Calculated properties

Within HISS, KRhF$_{6}$ [R-3] is found to have a net magnetic moment of 0.25 μB/atom.
Hf2Ti2O [P4/mmm] (+2% uniaxial strain along [110]) was studied in PBEsol+U, where its volume equals 16.4 Å³/atom.
ordered Si$_{0.5}$Ge$_{0.5}$O$_{2}$ [I-4] ((1,1) superlattice) was studied in r2SCAN, where its density equals 2.973 g/cm³, its mean distance to the nearest neighbour equals 1.641 Å, its lattice constant a equals 4.968 Å, its lattice constant c equals 7.454 Å, its mean distance from Si to its 4 nearest neighbours equals 1.622 Å and its mean distance from Ge to its 4 nearest neighbours equals 1.738 Å.
PbB$_{2}$GeO$_{6}$ [R-3] was studied in PBEsol, where its mean electron effective mass equals 0.57 m_e.
Au3Cu5 [Cmmm] (at 6 GPa) was studied in r2SCAN, where its lattice constant a equals 7.382 Å, its lattice constant b equals 7.637 Å, its lattice constant c equals 3.792 Å, its density equals 14.12 g/cm³, its mean distance to the nearest neighbour equals 2.608 Å and its shortest distance from Au to its first shell of neighbours equals 2.579 Å.
TiNbAlC [P6$_{3}$mc] was studied in PBEsol, where its transverse speed of sound in a polycrystal equals 4.752 km/s and its elastic Debye temperature equals 650.0 K.
SrSnNb$_{2}$O$_{8}$ [C2/m] was studied in r2SCAN, where its calculated band gap equals 4.57 eV.
Within BEEF-vdW, ZnAl$_{2}$HfN$_{4}$ [I-42m] is found to have a shear modulus (Hill average) of 75.27 GPa, a Young's modulus (Hill average) of 196.2 GPa, an elastic constant C11 of 217.7 GPa, an elastic constant C12 of 133.8 GPa and an elastic constant C13 of 135.8 GPa.